[RPBE//rev-vdW-DF2] O(ads) layer on the Mo/Si-terminated (110) facet of tetragonal MoSi₂, surface cell area 1.25 nm² (remark: not checked against measurements): E_form per adsorbate (mean, 0.8 nm⁻², O₂(g) reference) = -2.96 eV, E_form per adsorbate (mean, 2.4 nm⁻², O₂(g) reference) = -2.87 eV, E_form per adsorbate (mean, 5.6 nm⁻², O₂(g) reference) = -2.79 eV, E_form per adsorbate (mean, 11.2 nm⁻², O₂(g) reference) = -2.65 eV, E_form per adsorbate (mean, 13.6 nm⁻², O₂(g) reference) = -2.61 eV, E_form per adsorbate (mean, 16.8 nm⁻², O₂(g) reference) = -2.54 eV
[transition-state theory on ωB97M-V//r2SCAN+rVV10] methylated amorphous SiO2 (a model of SiOCH), with 2.8 Si-CH3 and 1.4 OH per nm², carrying the product of O-H* + Ru(dmbd)(CO)3 → O-Ru(CO)3(dmbd·H)*, reaction Ru(CO)3(dmbd·H)* + H2 → RuH(CO)3* + dmbd·H2, 1.45 nm² cell, gas at 10 Pa (remark: not checked against measurements; one patch of a glass that a learned potential made; the slab may have a lower form): activation energy from the local Arrhenius slope for gaseous product desorption at 250 °C = 0.78 eV, log10 k_des (k_des in s⁻¹) for the gaseous product at 250 °C = 9.7
[r2SCAN + Boltzmann transport with a constant mean free path] YCuIn [P6̄2m], after r2SCAN structural relaxation (remark: not checked against measurements): transverse orbital magnetoresistance ratio averaged over three axes for field times mean free path of 100 T nm = 1.2 %, transverse orbital magnetoresistance ratio averaged over three axes for field times mean free path of 1000 T nm = 33 %, orbital Δρ∥/ρ0 averaged over three axes at Bℓ = 100 T·nm = 0.58 %, orbital Δρ∥/ρ0 averaged over three axes at Bℓ = 1000 T·nm = 14 %
[PBEsol + Boltzmann transport with a constant mean free path] NbBe₁₂ [I4/mmm], after r2SCAN structural relaxation (remark: not checked against measurements): transverse orbital magnetoresistance ratio averaged over three axes for field times mean free path of 100 T nm = 2.5 %, transverse orbital magnetoresistance ratio averaged over three axes for field times mean free path of 1000 T nm = 50 %, orbital Δρ∥/ρ0 averaged over three axes at Bℓ = 100 T·nm = 1.3 %, orbital Δρ∥/ρ0 averaged over three axes at Bℓ = 1000 T·nm = 25 %
[DFT-HSE06] nitrogen substituting for oxygen in amorphous InGaZnO₄ with a low density of 4.75 g/cm³, parent site O, CN = 3: Ga 1.82 Å, In 2.06 Å, In 2.11 Å, Fermi level: CBM, references: ½N₂, ½O₂ (remark: a learned potential made the glass; not checked against measurements, and a related check on crystals missed; a single hole may be bound too weakly; one site in one model): energy of formation for charge state 0 = 4.80 eV
[RPBE//r2SCAN+rVV10] initially bare (110) surface of RuO₂ after replacing 7.7 O per nm² with 2 Cl each, 1.18 nm² surface cell (remark: a rebuilt layer, which a real surface needn't reach; its electronic state is in doubt): electronic work function = 6.63 eV, change in work function from the unmodified surface = 1.27 eV
[r2SCAN+rVV10] sp²-bonded amorphous BN, reaction B-N + HF → B-F + H-N of one molecule with one B-N bond, at one 1.48 Å bond picked for a low transition state, with the attacked B bonded to 3 N, and the leaving N to 3 B at angles of 102° and 143° to the bond, before the molecule comes (remark: the glass is a bond-switching model): attacked-B Bader charge = 2.28 e, atoms-in-molecules (AIM) net charge of the leaving nitrogen = -2.26 e
[r2SCAN+rVV10 on rescaled r2SCAN geometries] Ti₂AlC [P6₃/mmc], bound O–vacancy pair, with the vacancy on the Al site,, O neighboring 3 Ti, incl. Al vacancy formation, μ_O from H₂O with H₂ as product, μ_Al from pure Al (remark: not checked against measurements): solution energy without ZPE correction = 0.94 eV, dissolution energy with r2SCAN zero-point correction = 0.71 eV
[r2SCAN+rVV10] bare Mo(110), C atom (in C5O5W; bonded to O and W, and to 3 Mo of the surface; one of 3 alike) of the adsorbed product of the step W(CO)6 → W(CO)5* + CO*, coverage 0.89 per nm² (remark: the product may have lower forms): r(C-O) = 1.29 Å, r(C-W) = 2.12 Å, d_min(C_ads–Mo_surf) = 2.25 Å, C-Mo bond length to surface (max) = 2.37 Å, height h above the top non-H atom of the adsorbate-free slab = 1.7 Å
[DFT-r2SCAN] polar o-Hf₀.₅Zr₀.₅O₂ with 6.25% of the cations replaced by Ca and 3.12% of the O sites left vacant as compensation, stress-free boundary conditions, one quasirandom Hf₁₅Zr₁₅Ca₂O₆₂ simulation cell, whole-cell polarization switching that swaps polar and spacer layers (remark: the same calculation in r2SCAN+rVV10 missed its lab check; real films switch at far lower fields): intrinsic coercive field for forward switching, from the steepest slope of the energy path = 8.0 MV/cm, intrinsic coercive field from max. dE/dP along the path, backward switching = 4.0 MV/cm
[DFT-HSE06] m-HfO₂, C-on-O substitution, charge -1, spin 1/2, on the O site with 4 Hf at a mean 2.20 Å, about C1 symmetry, nucleus: O with 3 Hf at 2.04 to 2.15 Å, 2.91 Å from the atom with the most spin (remark: this charge is never the stable one): ¹⁷O A-tensor eigenvalue of smallest magnitude = -4.35 MHz, principal component of A(¹⁷O) with the second-largest magnitude = -4.46 MHz, ¹⁷O principal hyperfine coupling constant (largest in magnitude) = -16.8 MHz, core-polarization contribution to the ¹⁷O isotropic hyperfine coupling constant = 3.21 MHz
[DFT-r2SCAN] amorphous In-Zn mixed oxide with a molar In-to-Zn ratio of 1:2, O atom (bonded to 2 In and 2 Zn; 3.03 Å from the defect) at an O vacancy (charge 0; the missing O was bonded to 3 In and 1 Zn; nearest metals In at 1.2 Å, Zn at 2.1 Å, In at 2.3 Å, In at 3.1 Å and In at 3.2 Å) (remark: not checked against measurements; a learned potential made the glass; the structure isn't a minimum in HSE06; with the core hole its sign may differ): initial-state ΔBE(O 1s) vs. the O mean in the defect-free film = 0.28 eV, initial-state chemical shift of the O 1s XPS binding energy from the same atom's defect-free value = 0.17 eV
[DD-PBE0 on HSE06 geometries] 3C-SiC [F4̄3m], vacant C site next to a vacant C site, 3C polytype, charge +1, spin 1/2, about Cs symmetry, nucleus: Si with 4 C at 1.88 to 1.90 Å, 3.06 Å from the atom with the most spin, mean of 2 alike: net spin within the atom's Voronoi cell = 0.008 electrons
[rev-vdW-DF2] Co adatom on free-standing monolayer 2H-MoSe₂ (remark: not checked against measurements): formation energy of the neutral defect relative to hcp Co = 2.84 eV
[ωB97M-V/SMD//B3LYP-D4] formation of In(OH)₃(H₂O) and SnF(OH)₃ from HF and Sn(OH)₃(OIn(OH)₂(H₂O)) in an aqueous medium, pure water as a continuum only, non-dissociated solutes at 1 mol/L (remark: checked against only a few measurements; the continuum hydrates HF too weakly): ΔG at 25 °C = -26.0 kJ mol⁻¹, ΔE_rxn (electronic) = -1.2 kJ mol⁻¹
[transition-state theory on r2SCAN+rVV10 (no better than guessing on published processes)] bare Mo(110) versus amorphous Si3N4 with 4.3 NH2 and 4.3 NH per nm², initial uptake of MoCl5 after the inhibitor trichloro(propyl)silane (100 Pa; a full layer wherever it stays), precursor at 10 Pa (remark: this method missed its lab check on sticking probabilities; first steps on ideal surfaces, not a film's selectivity; one patch of a glass that a learned potential made; the limits are for a further step that takes 1 s or no time; the slab has a lower form; this approach missed its lab check on selectivity; uptake on Mo(110) is rough; uptake on Si3N4 is rough): lower limit of the common logarithm of the Mo(110)-to-Si₃N₄ uptake-rate ratio at 400 °C = 13.5, maximum log10 ratio of uptake rates, Mo(110) over Si₃N₄, at 400 °C (upper bound) = 15.0